According to r²SCAN+U+rVV10, CoMoI₆ (P1) has a volume of 34 Å³ per atom.

At the r²SCAN+rVV10 level, TlAlAs₂O₆ (R3) shows a theoretical density of 5.49 g/cm³, a formation energy ΔEcp relative to the most competing phases of 79 meV/atom and an energy of cohesion of 4.67 eV per atom.

At the r²SCAN+rVV10 level, AuVCl₆ (P1̄) shows a highest magnetic moment on any atom of 1.03 μ_B, a μ0M of 0.00 T and a min(E_non-FM) − EFM of -300 meV per magnetic atom.

According to DFT-r2SCAN, Tl₂Ba₂O₅ (Cc) has an E_f of -1.8 eV per atom.